1. cesium tungsten nitride (CsWN2) (space group Fd-3m, cubic): DFT (r2SCAN) PDOS of W d orbitals at EF 1.05 per eV per W atom